## delafossite PdCoO2, +1% [0001] uniaxial strain
OFR2 results
DOS within ~0.2 eV of E_F: 0.156 states/eV per atom
⟨v_F⟩: 5.439 10⁵ m/s

## Sc2CoGa (P4/mmm, No. 123)
DFT (PBEsol) results
elastic constant C12: 68.50 GPa
elastic constant C13: 82.76 GPa
elastic constant C33: 121.4 GPa
elastic constant C44: 65.48 GPa
maximum site-projected spin moment: 0.733 μB
isotropic Poisson ratio (VRH): 0.289

## SrCaFePbO6 (F-43m)
CHGNet 0.3.0 (machine-learned potential) results
mean atomic volume: 13.5 Å^3/atom

## RbFeI3 (P63/mmc), spins parallel
DFT (LDA) results
DOS within ~0.4 eV of E_F: 0.704 states/eV per atom
spin polarization around the Fermi energy: -90.76 %
maximum site-projected spin moment: 3.336 μB

## C2H8CaN2O4Te2 (P21/c, No. 14), at 8 GPa
DD-RSH-CAM results
calculated minimum direct band gap: 4.767 eV

## γ-trititanium pentoxide, -3.6% [100] uniaxial strain, lateral dimensions fixed
GFN1-xTB (tight binding) results
DOS within ~0.4 eV of E_F: 1.325 states/eV per atom
ΔE vs. the undeformed cell: 8.572 meV atom⁻¹
uniaxial normal stress (compression negative): -8.660 GPa

## PbCd3SeTe3 (Pmm2, No. 25), (001) in-plane biaxial strain of +1%, no out-of-plane cell relaxation
DFT (r2SCAN) results
effective mass of electrons: 0.27 m₀

## Sc4SiSe2S (Fmmm)
hybrid DFT (HSE06) results
calculated bandgap energy: 0.00 eV

## Nb8Pt (Fmmm)
DFT (PBEsol) results
B_0: 201 GPa

## Fe2Co2Pd5Au3 (Cm, No. 8)
EAM (force field) results
remark: without LO-TO splitting
ω_max(Γ): 222 cm-1

## Sc3SiS2 (Immm), -1% biaxial strain in the (001) plane
DFT (r2SCAN) results
maximum first-shell S–neighbour separation r_max: 2.659 Å
ε_zz (z normal to the (001) plane): 0.607 %

## Pb2Cd2SnSe5 (P-1, No. 2), at 1 GPa
SG4 results
hole effective mass (harmonic mean over directions): 0.347 m₀

## Fe2CoSn (F-43m, No. 216)
MS1 results
net magnetization: 1.33 μ_B/atom

## V2MoS4Se2 (P-6m2, No. 187)
hybrid DFT (HSE06) results
net magnetization: 0.23 μ_B/atom

## Sc4SbTe3 (Pmm2, No. 25)
hybrid DFT (HSE06) results
mean atomic volume: 25.5 Å^3/atom

## AgCrTe2 (R-3m, No. 166)
DFT (PBEsol) results
net magnetization: 0.75 μ_B/atom